At the optB88-vdW level, the neutral Ir vacancy (VIr) in NbWIr2O8 (space group No. 65) (simulation box of 24 atoms) (remark: doubtful) shows a density of electronic states g(E) within roughly 0.4 eV on either side of the Fermi level of 0.367 states/eV per atom. According to hybrid DFT (HSE06), the (110) face of zinc-blende SiGe (space group No. 216) (5.9 Å thick hydrogen-passivated film) has a computed smallest valence-to-conduction band gap at the same k-point of 2.217 eV. According to DFT (r2SCAN), the neutral Al vacancy (VAl) (site 2 of 2) in Ga4Al2N5P (space group No. 156) (simulation box of 36 atoms) has a density of electronic states g(E) within roughly 0.4 eV on either side of the Fermi level of 0.143 states/eV per atom. At the DFT (PBEsol) level, Nb2AlC MAX phase shows a density of electronic states g(E) within roughly 0.4 eV on either side of the Fermi level of 0.357 states/eV per atom. According to DFT (PBE), the (11-20) face of GeMg2Se3 (space group No. 164) (film 7.9 angstroms in thickness) has a ⟨dNN⟩ of 2.580 Å, a film thickness (nucleus to nucleus) of 6.420 Å and a shortest interatomic distance of 2.543 Å. According to optB86b-vdW, the (11-20) surface of wurtzite InN (space group P63mc) (9.0 Å film) has an ionisation energy of 5.54 eV. According to DFT (PBEsol), Mg substituting for In in InScGaAlO6 (space group R3) (1 in 4) has a substitution energy of -0.44 eV. At the PET-OMAD-S (machine-learned potential) level, neutral Nb on the Hf site (NbHf) in HfZrNbN3 (space group No. 107) (vs. pure elements, 30 atoms/cell) shows an E_form of 1.58 eV. According to DFT (PBEsol), the (11-20) face of LiNbO3-type LiTaO3 (film 10.3 angstroms in thickness) has an ionisation energy of 6.80 eV. At the DFT (PBEsol) level, the neutral Mo vacancy (VMo) (site 2 of 2) in δ3-MoN (32-atom cell, N-rich growth conditions) (remark: doubtful: it includes the strain energy of another functional's geometry) shows an E_form of 0.03 eV. According to DFT (LDA), a 2D sheet of VAsBr (space group No. 156) (3-layer) (remark: doubtful) has an electron work function of 4.11 eV. At the r2SCAN0 level, a Pb-on-Al substitution (PbAl) in α-CaAlF5 (space group No. 15) (1 out of 4) shows a computed width of the largest electronic gap close to EF of 4.712 eV, a computed ε(lowest unoccupied) − ε(highest occupied) of 2.387 eV, a net magnetic moment of the simulation cell (spin only) of 1 Bohr magnetons and a highest spin moment of any atom of 0.319 Bohr magnetons.